DFT results

Within r2SCAN meta-GGA, N-decorated Σ3 (112)[1-10] coherent twin boundary of bcc Mo (interstitial solute, areal density 1.37 nm⁻²) is found to have a shortest N-Mo distance of 2.02 Å, a Bader charge of the N solute of -1.55 e and an expansion normal to the boundary, relative to the clean one of 0.06 Å.